DFT results

a film of hexagonal BN(0001) on single-layer HfSe2 was studied in r2SCAN+rVV10 (remark: this method missed its lab check), where its static permittivity of the film's bulk crystal along the normal equals 3.34 and its electronic permittivity of the film's bulk crystal along the normal equals 2.77.
R-3m YOF(01-12) on I41/amd Mo2N(101), which rearranged was studied in r2SCAN+rVV10 (remark: this method missed its lab check), where its static permittivity of the film's bulk crystal along the normal equals 12.1 and its electronic permittivity of the film's bulk crystal along the normal equals 3.31.
Within r2SCAN+rVV10, a film of pyrochlore-type La2Zr2O7(110) on face-centered cubic Au(111) (remark: this method missed its lab check) is found to have a static permittivity of the film's bulk crystal along the normal of 28.1 and an electronic permittivity of the film's bulk crystal along the normal of 4.48.
a film of tetragonal LaOF(001) on tetragonal TiAl(110) was studied in r2SCAN+rVV10 (remark: this method missed its lab check), where its static permittivity of the film's bulk crystal along the normal equals 10.7 and its electronic permittivity of the film's bulk crystal along the normal equals 3.15.
a film of cubic SrF2(110) on hexagonal Ti(10-11) was studied in r2SCAN+rVV10 (remark: this method missed its lab check), where its static permittivity of the film's bulk crystal along the normal equals 6.49 and its electronic permittivity of the film's bulk crystal along the normal equals 2.18.
Within r2SCAN+rVV10, a film of rhombohedral AlF3(11-20) on face-centered cubic Au(110) (remark: this method missed its lab check) is found to have a static permittivity of the film's bulk crystal along the normal of 4.74 and an electronic permittivity of the film's bulk crystal along the normal of 1.98.
a film of orthorhombic SrZrO3(001) (distorted by relaxation) on body-centered cubic Nb(110) was studied in r2SCAN+rVV10 (remark: this method missed its lab check), where its static permittivity of the film's bulk crystal along the normal equals 31.2 and its electronic permittivity of the film's bulk crystal along the normal equals 4.29.
Within r2SCAN+rVV10, a film of zircon-type HfSiO4(101) on cubic CoSi2(110) (remark: this method missed its lab check) is found to have a static permittivity of the film's bulk crystal along the normal of 11.4 and an electronic permittivity of the film's bulk crystal along the normal of 3.77.
Within r2SCAN+rVV10, a film of tetragonal MgF2(100) on body-centered cubic W(110) (remark: this method missed its lab check) is found to have a static permittivity of the film's bulk crystal along the normal of 5.29 and an electronic permittivity of the film's bulk crystal along the normal of 1.96.
a film of B1 MgO(100) on hexagonal WN(10-10) was studied in r2SCAN+rVV10 (remark: this method missed its lab check), where its static permittivity of the film's bulk crystal along the normal equals 9.38 and its electronic permittivity of the film's bulk crystal along the normal equals 3.01.
Within r2SCAN+rVV10, P3221 SiO2(10-10) on Im-3m Mo(110) (remark: this method missed its lab check) is found to have a static permittivity of the film's bulk crystal along the normal of 4.51 and an electronic permittivity of the film's bulk crystal along the normal of 2.43.
P-3m1 Ca(OH)2(0001) on Im-3m W(110) was studied in r2SCAN+rVV10 (remark: this method missed its lab check), where its static permittivity of the film's bulk crystal along the normal equals 4.34 and its electronic permittivity of the film's bulk crystal along the normal equals 2.49.
I41/amd ZrSiO4(110) on P63/mmc Ti(10-10) was studied in r2SCAN+rVV10 (remark: this method missed its lab check), where its static permittivity of the film's bulk crystal along the normal equals 12.5 and its electronic permittivity of the film's bulk crystal along the normal equals 3.83.
Within r2SCAN+rVV10, a film of trigonal La2O3(0001) on hexagonal Ti(0001) (remark: this method missed its lab check) is found to have a static permittivity of the film's bulk crystal along the normal of 24.9 and an electronic permittivity of the film's bulk crystal along the normal of 4.42.
Within r2SCAN+rVV10, a film of rhombohedral Al2O3(0001) on cubic NiAl(111), which rearranged (remark: this method missed its lab check) is found to have a static permittivity of the film's bulk crystal along the normal of 11.2 and an electronic permittivity of the film's bulk crystal along the normal of 3.08.
a film of orthorhombic Si2N2O(010) on body-centered cubic Nb(100) was studied in r2SCAN+rVV10 (remark: this method missed its lab check), where its static permittivity of the film's bulk crystal along the normal equals 6.12 and its electronic permittivity of the film's bulk crystal along the normal equals 3.27.
a film of cubic BaF2(111) on face-centered cubic Pd(111) was studied in r2SCAN+rVV10 (remark: this method missed its lab check), where its static permittivity of the film's bulk crystal along the normal equals 7.33 and its electronic permittivity of the film's bulk crystal along the normal equals 2.30.